DFT results

DFT-PBEsol gives a neutral vacancy on the Hf sublattice (site 1 of 3) in a sheet of Hf₃ZrS₂Se₆ (36-atom cell, from the pure elements) (remark: doubtful: the cell, or its vacuum, may be too small for this result) a ΔEf of 7.2 eV.
DFT-r2SCAN gives the (100) surface of YbFe4Ge2 (space group P42/mnm) (3.5 Å film) (remark: 4f moments left out) a density of states within about 0.2 eV of the Fermi energy of 0.523 states/eV per atom, a spin polarization near EF of -13.68 % and a maximum local spin moment of 2.822 Bohr magnetons.